InGaSSe (space group P63mc), sheared by +2.25% between the [1-100] and [0001] axes
functional: HSE06+D3
softest optical mode frequency at q = 0 (negative if unstable): 10.64 1/cm

Ge5Si (space group P3m1), -0.8% uniaxial strain along [0001]
functional: PBEsol
calculated Eg (direct): 0.285 eV

ordered In1.5Ga0.5O3 (space group R3)
functional: HSE06
remark: doubtful: it includes the strain energy of another functional's geometry
formation energy: -1.66 eV/atom

AlB4N5 (space group I-4m2), -0.75% biaxial strain parallel to (001)
functional: HLE17
calculated energy band gap: 4.42 eV

Na2Pb2S3 (space group C2/m)
functional: PET-OMAD-S (machine-learned potential)
formation energy: -0.75 eV/atom

RhNbO4 (space group I41md)
functional: r2SCAN
D_calc: 6.415 g/cc
⟨dNN⟩: 1.962 Å
lattice parameter along the a axis: 6.701 Å
unit-cell parameter c: 5.990 Å
⟨dNN⟩ (Nb site, 6-fold coordination): 1.995 Å

Ta2Cu2In (space group I4/mmm)
functional: r2SCAN
ρ0λ along c: 11.32 10⁻¹⁶ Ω m²

AlIn3P3Sb (space group Pm), ε_[100] = -1.2%, uniaxial
functional: HSE06
volume: 26.2 Å^3/atom